- tetragonal Cu2V in I4/mmm, tetragonal: PET-OMat-S (machine-learned potential) cell volume per atom 12.3 A^3/atom
- monoclinic Hf3Se10TiZr in Cm, monoclinic, two-dimensional structure, 1 ML: rVV10 E_f -1.14 eV/atom
- cubic AlCTi3 in Pm-3m, cubic, Ge incorporated on the C sublattice (Ge_C), 1 of 8 replaced: vdW-DF2 density of states within about 0.4 eV of the Fermi energy 0.888 states/eV per atom
- tetragonal CuIr2Nb (100) in I4/mmm, tetragonal, 3.9 Å slab: vdW-DF3-opt1 vacuum work function 5.20 eV
- ScZnIn in P-62m, (10-10) surface, 13.1 Å film: hybrid DFT (HSE06) theoretical bandgap energy 0.00 eV
- tetragonal In2N4ScY (110) in P4mm, tetragonal, 11.7 Å slab: DFT (r2SCAN) ionization energy 3.96 eV
- cubic Co7Ge6Ti4 in Im-3m, cubic: PBEsol+DMFT maximum dynamically screened moment of a d shell in the paramagnetic state 0.170 Bohr magnetons, max. d-shell μ_inst 1.611 Bohr magnetons
- ZrNbFe3Co in R3m: DFT (r2SCAN) (remark: not the ground state) theoretical bandgap energy 0.00 eV
- triclinic AlGa5MgN2P5 in P1, triclinic, two dopants in close proximity: DFT (PBEsol) (remark: doubtful) energy change ΔE on forming the pair from isolated defects 0.020 eV
- tetragonal Co4Ir5 (110) in I4/mmm, tetragonal, 11.0 Å slab: PBEsol+DMFT (remark: not the ground state) theoretical bandgap energy 0.00 eV
- hexagonal FeGa3Mg2 (10-10) in P63/mmc, hexagonal, 13.5 Å slab: hybrid DFT (HSE06) (remark: doubtful: it includes the strain energy of another functional's geometry) surface energy γ 0.65 J/m^2
- tetragonal Ba2IrO4 in I4/mmm, tetragonal, Ca incorporated on the Ba sublattice (Ca_Ba), 1 of 10 replaced: r2SCAN+SOC density of states within about 0.4 eV of the Fermi energy 0.381 states/eV per atom
- monoclinic Ag2Na2Se4Th (001) in C2/m, monoclinic, 20.8 Å slab: hybrid DFT (HSE06) E_vac − E_CBM 2.37 eV
- SrAg2GaSi, (100) film, about 9 Å thick (on the ordered crystal's own axes), with Au for the outermost Ag: TM vacuum work function 3.54 eV
- monoclinic AgLa2NiZn (010) in P21/m, monoclinic, 6.7 Å slab: HISS+SOC vacuum work function 3.10 eV
- monoclinic HfMg2Sb4Zr in P2/m, monoclinic: DFT (PBEsol) cell volume per atom 24.9 A^3/atom